DFT results

| formula | symmetry | system | theory | result |
|---|---|---|---|---|
| Ti$_2$GaAl | Cmmm | neutral vacant Ga site (VGa), under +0.75% of biaxial strain in the (100) plane ({100} on the underlying tetragonal axes), 32-atom cell | PBE | density of states within about 0.4 eV of the Fermi level 0.862 states/eV per atom |
| Ge$_3$Si$_7$ | P1 | neutral vacant Ge site (VGe) (site 3 of 3), 30-atom cell, Ge-rich | MACE-MPA-0 (machine-learned potential) | formation energy 2.60 eV |